First-principles data

Mg2Zn3S3Te2 in R3m, +2% uniaxial strain along [1-100]; HSE06; average strain perpendicular to the loading direction: -0.596 %
Ga2AlN3 in P3m1, uniaxially strained by +2% along [0001]; r2SCAN; average strain perpendicular to the loading direction: -0.311 %
PtNiCuAl3 in P3m1, +2.4% uniaxial strain along [1-100]; r2SCAN; average strain perpendicular to the loading direction: -0.820 %
In2GaTeSe2 in P3m1, +0.8% uniaxial strain along [11-20]; r2SCAN+D3(BJ); average strain perpendicular to the loading direction: -0.216 %
MgCdZnO3 in P3m1, uniaxially strained by +1.5% along [1-100]; r2SCAN; average strain perpendicular to the loading direction: -0.528 %
Pb2SnS2Te in P-3m1, uniaxially strained by +1.2% along [0001]; HSE06; average strain perpendicular to the loading direction: -0.381 %
B2AsSb in R3m, uniaxially strained by -1.5% along [1-100]; r2SCAN; average strain perpendicular to the loading direction: 0.218 %
MoAs in P-6m2, uniaxially strained by -2% along [0001]; r2SCAN; average strain perpendicular to the loading direction: 0.726 %
AgInGeSe4 in I-4, uniaxially strained by +0.5% along [001]; HSE06; average strain perpendicular to the loading direction: -0.186 %
Hf2GeN4 in I-42d, uniaxially strained by +2.4% along [001]; r2SCAN; average strain perpendicular to the loading direction: -0.545 %
Mg2HfTiO6 in R3, uniaxially strained by +0.75% along [0001]; r2SCAN; average strain perpendicular to the loading direction: -0.171 %
Fe2Ga2S5 in P-3m1, uniaxially strained by -1.2% along [11-20]; r2SCAN+rVV10 (remark: not the ground state); average strain perpendicular to the loading direction: 0.530 %
FeC2N2S2 in C2/m, uniaxially strained by +1.5% along [100]; r2SCAN+rVV10 (remark: not the ground state); average strain perpendicular to the loading direction: -0.358 %
ZrSnS2Te2 in P3m1, uniaxially strained by -0.75% along [11-20]; rVV10; average strain perpendicular to the loading direction: 0.276 %
Ga3AlP4 in R3m, uniaxially strained by -1.6% along [0001]; PBEsol; average strain perpendicular to the loading direction: 0.326 %
TiTaNi2Al4 in Pmm2, uniaxially strained by -3% along [001]; r2SCAN; average strain perpendicular to the loading direction: 1.059 %
LiNbO3-type ZnTiO3, uniaxially strained by -1.5% along [0001]; r2SCAN; average strain perpendicular to the loading direction: 0.365 %
Al4P3Sb in R3m, uniaxially strained by +1.2% along [0001]; r2SCAN; average strain perpendicular to the loading direction: -0.239 %
Cs3PS3 in R3m, uniaxially strained by -1.5% along [1-100]; r2SCAN; average strain perpendicular to the loading direction: 0.360 %
AlBNP in P3m1, -3% uniaxial strain along [1-100]; r2SCAN; average strain perpendicular to the loading direction: 0.506 %
MgMoN2 in P6_3/mmc, uniaxially strained by -2% along [0001]; r2SCAN; average strain perpendicular to the loading direction: 0.261 %
MgZnS2 in I-42d, uniaxially strained by +3% along [110]; HSE06; average strain perpendicular to the loading direction: -1.009 %
MgHgO2 in R-3m, -1% uniaxial strain along [1-100]; HSE06; average strain perpendicular to the loading direction: 0.194 %
Zr3S5Te in P3m1, +1.5% uniaxial strain along [11-20]; r2SCAN+D3(BJ); average strain perpendicular to the loading direction: -0.310 %